Compound & Symmetry & Functional & Remark & Energy relative to the composition-weighted average of Sn$_{5}$CdSe$_{6}$ and Sn$_{5}$CdTe$_{6}$ in their C2/m forms [meV/atom] \\
\hline
Sn$_{5}$CdTe$_{5}$Se & No. 8 & HSE06 & doubtful: it includes the strain energy of another functional's geometry & 3.484 \\